First-principles data

Compound	Space group	Functional	Result
cubic Y4PtGa12	Im-3m	r2SCAN	mean vibrational wavenumber of the Y sublattice 146 cm⁻¹; mean vibrational wavenumber of the Pt sublattice 94 cm⁻¹; mean vibrational wavenumber of the Ga sublattice 143 cm⁻¹
Ba2MnTe3	Pnma	r²SCAN+rVV10	mean vibrational wavenumber of the Ba sublattice 79 cm⁻¹; mean vibrational wavenumber of the Mn sublattice 153 cm⁻¹; mean vibrational wavenumber of the Te sublattice 90 cm⁻¹
W3MoTe6Se2	P-6m2	r²SCAN+rVV10	mean vibrational wavenumber of the W sublattice 149 cm⁻¹; mean vibrational wavenumber of the Mo sublattice 208 cm⁻¹; mean vibrational wavenumber of the Te sublattice 147 cm⁻¹; mean vibrational wavenumber of the Se sublattice 175 cm⁻¹
monoclinic KLaGeS4	P2_1	r²SCAN+rVV10	mean vibrational wavenumber of the K sublattice 98 cm⁻¹; mean vibrational wavenumber of the La sublattice 105 cm⁻¹; mean vibrational wavenumber of the Ge sublattice 215 cm⁻¹; mean vibrational wavenumber of the S sublattice 227 cm⁻¹
monoclinic NiAl2Cl8	C2/c	r²SCAN+U+rVV10	mean vibrational wavenumber of the Ni sublattice 163 cm⁻¹; mean vibrational wavenumber of the Al sublattice 361 cm⁻¹; mean vibrational wavenumber of the Cl sublattice 186 cm⁻¹
CsFe2F6	Pnma	r²SCAN+U	mean vibrational wavenumber of the Cs sublattice 51 cm⁻¹; mean vibrational wavenumber of the Fe sublattice 247 cm⁻¹; mean vibrational wavenumber of the F sublattice 273 cm⁻¹
tetragonal BaEu2PtO5	P-4b2	r2SCAN	mean vibrational frequency 251 cm⁻¹; Debye characteristic temperature from the first moment of the phonon spectrum 481 K; largest phonon band gap 207 cm⁻¹; vibrational energy at 0 K 46.7 meV/atom; isochoric specific heat capacity (298 K) 0.269 J/(g K)
monoclinic MnSO4·H2O	C2/c	r²SCAN+U	mean vibrational wavenumber of the Mn sublattice 183 cm⁻¹; mean vibrational wavenumber of the H sublattice 1689 cm⁻¹; mean vibrational wavenumber of the S sublattice 684 cm⁻¹; mean vibrational wavenumber of the O sublattice 486 cm⁻¹
K3Ta(O2)4	I-42m	r2SCAN	mean vibrational wavenumber of the K sublattice 124 cm⁻¹; mean vibrational wavenumber of the Ta sublattice 189 cm⁻¹; mean vibrational wavenumber of the O sublattice 410 cm⁻¹
NaSbO2	C2/c	r2SCAN	mean vibrational wavenumber of the Na sublattice 161 cm⁻¹; mean vibrational wavenumber of the Sb sublattice 161 cm⁻¹; mean vibrational wavenumber of the O sublattice 382 cm⁻¹
orthorhombic K2C2O4	Pbam	r2SCAN	mean vibrational wavenumber of the K sublattice 128 cm⁻¹; mean vibrational wavenumber of the C sublattice 944 cm⁻¹; mean vibrational wavenumber of the O sublattice 470 cm⁻¹
monoclinic Nb9MoO25	C2	r²SCAN+U	mean vibrational wavenumber of the Nb sublattice 249 cm⁻¹; mean vibrational wavenumber of the Mo sublattice 295 cm⁻¹; mean vibrational wavenumber of the O sublattice 414 cm⁻¹